Calculations on Sn on Ga's site next to interstitial O in beta-Ga2O3 [C2/m] (charge -1, on the O site with 3 Ga at 1.84 to 1.94 Å and the Ga site with 6 O at 1.94 to 2.07 Å, atom: O with 2 Ga at 1.95 to 2.00 Å, 1 Sn at 2.07 Å and 3 O at 2.36 to 2.54 Å, part of the defect) with DFT-r2SCAN yield a ground-state Bader charge of O of -1.31 e.
With ωB97M(2)//PBE0-D3(BJ), we obtain for the gas-phase reaction VO(OiPr)3 + NH3 → VO(NH2)(OiPr)2 + iPrOH (remark: not checked against measurements) a ΔrH(298 K) of 62.0 kJ/mol.
With r²SCAN+rVV10, we obtain for K on pristine free-standing 1L h-BN (single atom) (at its landing site) (remark: this method missed its lab check) a d$_⊥$ from the sheet mid-plane of 3.25 Å.
Calculations on wurtzite AlN with Mg on 16.7% of the cation sites and Zr on 16.7% of the cation sites ((0001) film at -2% biaxial strain, one quasi-random Al32Mg8Zr8N48 cell) with r²SCAN+rVV10 (remark: this method missed its lab check) yield a basal-plane high-frequency permittivity ε$_∞$,11, 3 ∥ c of 4.93 and an ε$_∞$ parallel to c of 5.14.